Simulation summary

transition-state theory on optB88-vdW//r²SCAN+rVV10 predicts that the reaction Si-H* + HfI4 → Si-HfI3* + HI on H/Si(100)-(2×1) at one H per dimer atom (10 Pa gas pressure, 1.18 nm² cell) (remark: r2SCAN+rVV10 missed its lab check on sticking probabilities; with estimated vibrations) has a log10 of the rate constant of the reaction from the adsorbed state in s⁻¹ (250 °C) of -3.9. harmonic transition-state theory on optB88-vdW//rev-vdW-DF2 gives CH2CNHCH2(ads) → CH2CNHCH(ads) + H(ads) on the Ru(0001) surface (remark: the same calculation in rev-vdW-DF2 missed its lab check on barriers) a log10 of the forward rate constant in s⁻¹ (200 °C) of 8.2, a log10 of the forward rate constant in s⁻¹ (300 °C) of 9.1, a log10 of the forward rate constant in s⁻¹ (400 °C) of 9.7 and a log10 of the backward rate constant in s⁻¹ (300 °C, per site at unit coverages) of 7.6. detailed balance with unit sticking on r²SCAN+rVV10//rev-vdW-DF2 predicts that NH3(ads) on CoSi(100) with Co/Si termination (remark: the same calculation in rev-vdW-DF2 missed its lab check on binding energies; the slab's lower magnetic state isn't used) has a log10 of the desorption rate constant in s⁻¹ (200 °C) of 2.2, a log10 of the desorption rate constant in s⁻¹ (300 °C) of 4.5 and a log10 of the desorption rate constant in s⁻¹ (400 °C) of 6.1. LAK on r²SCAN geometries predicts that an O atom (bonded to 1 In and 2 Ga at 1.86 to 2.07 Å) in amorphous ternary oxide containing indium and gallium in a mole ratio of 1 to 1 (defect-free quenched configuration #1) (remark: such values missed their lab check; a learned potential made the glass) has a quadrupole coupling C_Q of ¹⁷O of 5.31 MHz. HISS predicts that a substitutional fluorine impurity (F_O) in amorphous InGaZnO4 (site-averaged) (remark: a learned potential made the glass; not checked against measurements; some sites trap no further electrons; some of its traps are shallow in r2SCAN, and may ionise in a larger cell) has a transition level below conduction band (+1/-1) of -0.54 eV. scalar-relativistic LDA predicts that an isolated pair of neutral Si and As atoms (lowest electronic state found, relative to the separate atoms) (remark: not checked against measurements) has an interaction energy (1.1 Å apart) of 47.09 eV, an interaction energy (1.2 Å apart) of 30.12 eV, an interaction energy (1.3 Å apart) of 18.29 eV, an interaction energy (1.4 Å apart) of 10.04 eV, an interaction energy (1.5 Å apart) of 4.388 eV and an interaction energy (1.6 Å apart) of 0.627 eV. HSE06-D3(BJ)//r²SCAN+rVV10 gives the reaction PH3(g) + CH3* → PH2* + CH4(g) (exchange with a surface group; the molecule's H atom bonds to the surface group's C atom, and the rest of the molecule stays on the surface) at a surface Ga atom on otherwise clean GaAs(001)-c(4×4)α (a neighbouring As bears H, the dimer is the middle one of its block, 1.28 nm² cell) (remark: not checked against measurements) an activation barrier (from the adsorbed state) of 1.55 eV, a transition-state energy (relative to the separated reactants) of 0.76 eV and a reverse barrier (from the adsorbed products) of 0.86 eV. r²SCAN+rVV10 gives monoclinic HfO2 (P21/c) alloyed with Y and Nb at 6.25% and 6.25% of the metal sites, respectively (film constrained in plane to the (001) net of the polar phase, biaxially strained by 0%, own lowest-energy orientation, alloy modeled by one Hf28Y2Nb2O64 SQS) a mean Bader charge of Y of 2.23 e, a mean Bader charge of Hf of 2.72 e, a mean Bader charge of Nb of 2.88 e and a mean Bader charge of O of -1.35 e. rev-vdW-DF2//r²SCAN+rVV10 predicts that the reaction CoCp(CO)2 → Co(C5H5)(CO)* + CO (CoCp(CO)2 = dicarbonyl(cyclopentadienyl)cobalt) on methylated amorphous SiO2 with 2.8 × 10¹⁴ Si-CH3/cm² and 1.4 × 10¹⁴ OH/cm² (SiOCH model) (supercell area of 1.45 nm²) (remark: r2SCAN+rVV10 missed its lab check on barriers; one patch of a glass that a learned potential made; the slab may have a lower form) has an activation barrier (from the adsorbed state) of 1.91 eV and a transition-state energy (relative to the separated reactants) of 1.28 eV. r²SCAN-D4//ωB97X-D3(BJ) predicts that the gas-phase dissociation Sn(nBu)Cl2 → SnCl2 + nBu (remark: not checked against measurements) has a bond dissociation energy at 0 K of 0.83 eV. r²SCAN+rVV10 predicts that one He atom in Nb2O5 in non-crystalline form (at the TS, bottleneck of one cell, ring = 5 Nb + 5 O, d(bottleneck center–nearest atom) = 2.15 Å in the unperturbed host, guest–host d_min = 2.26 Å for He···O) (remark: a learned potential made the glass) has a Bader charge of He of -0.02 e, a largest displacement of an atom of the glass of 0.16 Å and a strain energy of the glass of 0.05 eV. PBEsol on HSE06 geometries gives the point defect Fe_i in wurtzite GaN (charge +2, spin 2, about Cs symmetry, nucleus: Ga with 4 N at 1.85 to 2.07 Å and 1 Fe at 2.40 Å, 2.4 Å from the atom with the most spin, mean of 2 alike) (remark: the isotropic part lacks core polarization) an isotropic ⁶⁹Ga hyperfine coupling a of -16.5 MHz and an axial ⁶⁹Ga hyperfine coupling b (A∥ = a + 2b) of 1.02 MHz. RPBE//rev-vdW-DF2 gives an adlayer of PF3 on the Si termination of Mo3Si(110) (A = 1.35 nm²) (remark: not checked against measurements) a mean adsorption energy per adsorbate (negative if bound) (0.7 per nm²) of -0.87 eV, a mean adsorption energy per adsorbate (negative if bound) (1.5 per nm²) of -0.85 eV, a mean adsorption energy per adsorbate (negative if bound) (2.2 per nm²) of -0.83 eV, a mean adsorption energy per adsorbate (negative if bound) (3.0 per nm²) of -0.78 eV, a mean adsorption energy per adsorbate (negative if bound) (3.7 per nm²) of -0.65 eV and a mean adsorption energy per adsorbate (negative if bound) (4.4 per nm²) of -0.55 eV. r²SCAN+rVV10 predicts that HfO2:Er (Pca2₁, 12.5% cation-site substitution, 3.12% of O sites vacant for charge balance) (fully relaxed, one Hf28Er4O62 special quasirandom structure (SQS), single-domain, x_1 along the long axis and x_3 along P, with P referenced to fluorite) (remark: not checked against measurements) has an elastic constant C44 of 80 GPa, an elastic constant C55 of 61 GPa and an elastic constant C66 of 107 GPa. ωB97M-V/C-PCM//B3LYP-D4 predicts that aqueous Nb–N bond cleavage by HF and H3O⁺ in the NbO(OH)2-NHNbO(OH)2 cluster model of an oxidized niobium nitride surface (explicit solvation by 3 extra waters, 1 molar etchant in preassociated form, bond from metal to entering group formed first) (remark: this method missed its lab check; the change with temperature is unreliable; the metal has fewer neighbors than in many solids, so may react far more easily than its film; the metal may hold too few waters; ωB97M-V's barriers on metals are below measured ones; forms with a further bridge, which can be much lower, were left out) has a log10 of the Eyring rate per bond in s⁻¹ (80 °C, 1 mol/L of preassociated etchant) of 5.0. ωB97M-V//ωB97X-D3(BJ) gives the homogeneous gas-phase protolytic reaction between SiH2Cl2 and HN(CH3)2 producing SiHCl2N(CH3)2 and H2 a reaction enthalpy at 298 K of -68.6 kJ/mol, a Gibbs energy of reaction at 100 °C and 1 bar of -54.0 kJ/mol, a Gibbs energy of reaction at 200 °C and 1 bar of -50.1 kJ/mol, a Gibbs energy of reaction at 300 °C and 1 bar of -46.5 kJ/mol and a Gibbs energy of reaction at 400 °C and 1 bar of -43.0 kJ/mol. HSE06+rVV10 on r²SCAN+rVV10 geometries predicts that one Mo atom on free-standing monolayer GaS with one S vacancy in the upper face (remark: not checked against measurements; a trap on the path costs more to leave; from below, a trap on the path costs more to leave; assumes that the spin changes freely) has a barrier to pass through the sheet from where it lands (from above) of 2.11 eV and a barrier to pass through the sheet from where it lands (from below) of 0.78 eV. HSE06 hybrid DFT predicts that NiAsSe (space group P2_13) (after r2SCAN structural relaxation) has a product ρλ of resistivity and mean free path (constant mean free path) of 16.7 ×10⁻¹⁶ Ω m². r2SCAN meta-GGA gives an O atom (bonded to 2 In and 2 Zn at 1.91 to 2.30 Å) in amorphous 5:1:6 indium-gallium-zinc oxide (defect-free quenched configuration #2) (remark: such values missed their lab check; a learned potential made the glass) a quadrupole coupling C_Q of ¹⁷O of 3.15 MHz and a field-gradient asymmetry η of 0.75. r²SCAN on r²SCAN+rVV10 geometries predicts that a surface Si atom (bonded to 3 N, and to C of the adsorbate; 0.1 Å below the adsorbate-free surface's top heavy atom) beside reacted SiMe3Cl (split into C3H8Si (on N and Si), H (on N) and Cl (on Si)) on bare (0001)-oriented β-Si3N4 surface (surface coverage 0.67 nm⁻²) (remark: the surface is metastable, as it has a lower form; other products may be lower) has a Bader charge of Si (ground state) of 2.98 e and a Bader charge of Si (with the core hole, counting its charge) of 2.66 e. r2SCAN meta-GGA predicts that rs-GaN with 37.5 cation% Sc (cell and ions relaxed to zero stress, single Ga30Sc18N48 SQS cell) has a lattice constant a of 4.337 Å. ωB97M-V//ωB97X-D3(BJ) predicts that gaseous VO2F (name: fluorodioxovanadium) (remark: not checked against measurements; unsure, as CCSD(T) disagrees) has a vertical electron affinity of 2.60 eV. r2SCAN meta-GGA gives Ga on Ta's site at the coherent twin boundary on (112) in Ta (space group Im-3m) (after sliding sideways from the ideal structure) a Bader charge of Ga (on the site nearest the fault plane) of -0.74 e, a distance from Ga to its nearest atom (on the site nearest the fault plane) of 2.827 Å, a Bader charge of Ga (far from the fault) of -0.76 e, a distance from Ga to its nearest atom (far from the fault) of 2.87 Å and a relaxation volume (far from the fault) of -2.8 Å³. harmonic transition-state theory on rev-vdW-DF2 gives the elementary step H2* → 2 H* on Ti5Si3(0001) with mixed Si/Ti termination (remark: this method missed its lab check on barriers; the program warned about an electronic state; the saddle is mainly another motion than the bond's breaking) a log10 of the forward rate constant in s⁻¹ (200 °C) of 11.6, a log10 of the forward rate constant in s⁻¹ (300 °C) of 11.7, a log10 of the forward rate constant in s⁻¹ (400 °C) of 11.8, a log10 of the backward rate constant in s⁻¹ (300 °C, per site at unit coverages) of -7.6 and a log10 of the reaction probability per collision from the gas (300 °C) of -0.2.